Computed values

compound & case & method & remark & result \\
\hline
H2O adsorbate on the Al/Ru-terminated RuAl(110) facet & - & detailed balance with unit sticking on optB88-vdW//rev-vdW-DF2 & the same calculation in rev-vdW-DF2 missed its lab check on binding energies & base-10 logarithm of the desorption rate constant in s⁻¹ at 200 °C 9.8; base-10 logarithm of the desorption rate constant in s⁻¹ at 300 °C 10.6; base-10 logarithm of the desorption rate constant in s⁻¹ at 400 °C 11.1 \\
ZrCpCl3 adsorbed on Al-terminated D023-ZrAl3(110) & - & detailed balance with unit sticking on rev-vdW-DF2 & this method missed its lab check on binding energies & base-10 logarithm of the desorption rate constant in s⁻¹ at 200 °C 1.7; base-10 logarithm of the desorption rate constant in s⁻¹ at 300 °C 4.6; base-10 logarithm of the desorption rate constant in s⁻¹ at 400 °C 6.6 \\
CpH on Rh(100) & - & detailed balance with unit sticking on rev-vdW-DF2 & this method missed its lab check on binding energies & base-10 logarithm of the desorption rate constant in s⁻¹ at 200 °C -10.1; base-10 logarithm of the desorption rate constant in s⁻¹ at 300 °C -5.2; base-10 logarithm of the desorption rate constant in s⁻¹ at 400 °C -1.8 \\
AlH2(dmap) adsorbed on Al-terminated Ni2Al3(10-11) & dmap: 1-dimethylamino-2-propoxide & detailed balance with unit sticking on RPBE//rev-vdW-DF2 & the same calculation in rev-vdW-DF2 missed its lab check on binding energies & base-10 logarithm of the desorption rate constant in s⁻¹ at 200 °C 5.1; base-10 logarithm of the desorption rate constant in s⁻¹ at 300 °C 7.5; base-10 logarithm of the desorption rate constant in s⁻¹ at 400 °C 9.1 \\
Al(dmap)I2 adsorbed on Al/Cu-terminated θ-CuAl2(101) & dmap: 1-dimethylamino-2-propoxide & detailed balance with unit sticking on r2SCAN+rVV10//rev-vdW-DF2 & the same calculation in rev-vdW-DF2 missed its lab check on binding energies; some starts fell apart, so it may be short-lived & base-10 logarithm of the desorption rate constant in s⁻¹ at 200 °C 1.0; base-10 logarithm of the desorption rate constant in s⁻¹ at 300 °C 4.0; base-10 logarithm of the desorption rate constant in s⁻¹ at 400 °C 6.1 \\
AlHF2 adsorbed on Al-terminated NiAl(100) & - & detailed balance with unit sticking on r2SCAN+rVV10//rev-vdW-DF2 & the same calculation in rev-vdW-DF2 missed its lab check on binding energies & base-10 logarithm of the desorption rate constant in s⁻¹ at 200 °C -12.9; base-10 logarithm of the desorption rate constant in s⁻¹ at 300 °C -7.6; base-10 logarithm of the desorption rate constant in s⁻¹ at 400 °C -4.0 \\
Co(Me-amd)2 adsorbed on Co(0001) & Me-amd: N,N'-dimethylacetamidinate & detailed balance with unit sticking on rev-vdW-DF2 & this method missed its lab check on binding energies & base-10 logarithm of the desorption rate constant in s⁻¹ at 400 °C -0.8 \\
AlH(CH3)2 adsorbed on Al/Cu-terminated η2-CuAl(001) (axes b < c < a) & - & detailed balance with unit sticking on optB88-vdW//rev-vdW-DF2 & the same calculation in rev-vdW-DF2 missed its lab check on binding energies & base-10 logarithm of the desorption rate constant in s⁻¹ at 200 °C 0.3; base-10 logarithm of the desorption rate constant in s⁻¹ at 300 °C 3.4; base-10 logarithm of the desorption rate constant in s⁻¹ at 400 °C 5.5 \\
SiBr2I2 adsorbed on Si-terminated Mo5Si3(110) & - & detailed balance with unit sticking on optB88-vdW//rev-vdW-DF2 & the same calculation in rev-vdW-DF2 missed its lab check on binding energies & base-10 logarithm of the desorption rate constant in s⁻¹ at 200 °C -7.4; base-10 logarithm of the desorption rate constant in s⁻¹ at 300 °C -3.1; base-10 logarithm of the desorption rate constant in s⁻¹ at 400 °C -0.1 \\
cyclo-C(CH2)CHCHCHCH adsorbed on Ir(100) & - & detailed balance with unit sticking on optB88-vdW//rev-vdW-DF2 & the same calculation in rev-vdW-DF2 missed its lab check on binding energies & base-10 logarithm of the desorption rate constant in s⁻¹ at 200 °C -24.7; base-10 logarithm of the desorption rate constant in s⁻¹ at 300 °C -17.1; base-10 logarithm of the desorption rate constant in s⁻¹ at 400 °C -11.8 \\
Pt(PF3)4* on Pt(111) & - & detailed balance with unit sticking on rev-vdW-DF2 & this method missed its lab check on binding energies & base-10 logarithm of the desorption rate constant in s⁻¹ at 200 °C 11.9; base-10 logarithm of the desorption rate constant in s⁻¹ at 300 °C 12.8; base-10 logarithm of the desorption rate constant in s⁻¹ at 400 °C 13.4 \\
Ni(EtCp)2 adsorbed on Ni/Si-terminated NiSi(010) (axes b < a < c) & - & detailed balance with unit sticking on rev-vdW-DF2 & this method missed its lab check on binding energies & base-10 logarithm of the desorption rate constant in s⁻¹ at 200 °C -4.3; base-10 logarithm of the desorption rate constant in s⁻¹ at 300 °C 0.0; base-10 logarithm of the desorption rate constant in s⁻¹ at 400 °C 3.1 \\